First-principles data

compound  space group  method  net moment [μB per atom]
Bi12WO20  I23  DFT (r2SCAN)  0.0